{"compound": "cubic perovskite STO", "system": "germanium-on-titanium substitution (Ge_Ti)", "method": "r2SCAN", "minimum Ge–O interatomic distance in charge state 0 [Å]": 1.91, "off-center displacement of Ge (charge state 0) [Å]": 0.00}